Sr2LuCu4O8 (Cmmm, No. 65) / DFT-r2SCAN / magnetic moment: 0.00 μB per atom
Sr2CaCrO6 (P21/c, No. 14) / r²SCAN+U / formation energy: -2.61 eV per atom